DFT results

Cs2Te in Fdd2, orthorhombic was studied in PBEsol, where its computed minimum vertical band gap equals 2.111 eV. As measured, Cs2Te (Pnma) has a band gap of 3.3 eV.